Crystal & Space group & Theory & ΔHf [eV/atom] \\
\hline
RaSc2F8 & C2 & r²SCAN & -4.2 \\